DFT results

| compound | system | theory | remark | result |
|---|---|---|---|---|
| single gas-phase pair of neutral Zr and I atoms | for the lowest-energy unrestricted determinant found | scalar-relativistic MP2 | less sure, as one determinant describes the pair poorly; unlike r2SCAN's | net number of unpaired spins at a separation of 2.2 Å 3 |
| an isolated pair of neutral O and In atoms | lowest electronic state found, relative to the separate atoms | scalar-relativistic PBE0 | not checked against measurements | interaction energy at a separation of 1.1 Å 36.10 eV; interaction energy at a separation of 1.2 Å 20.55 eV; interaction energy at a separation of 1.3 Å 10.56 eV; interaction energy at a separation of 1.4 Å 4.310 eV; interaction energy at a separation of 1.5 Å 0.538 eV; interaction energy at a separation of 1.6 Å -1.630 eV |